{"compound": "La2Si2O7 glass", "system": "reaction Si-O + H2O → Si-OH + H-O of one molecule with one Si-O bond, for one 1.61 Å Si–O bond chosen for a low-energy transition state, attacked Si bonded to 4 O, leaving O bonded to 1 Si and 2 La at 115° and 144° to that bond", "method": "transition-state theory on r2SCAN+rVV10", "remark": "not checked against measurements; a learned potential made the glass; other bonds change too; may be several orders of magnitude too high; the search is unsure in glasses with a metal; the highest of 2 saddles; the attacked bond doesn't fully break; no tunnelling or back reaction", "log₁₀ of the pseudo-first-order rate constant per bond in s⁻¹, in equilibrium with gas at 1 bar and 25 °C": 3.7}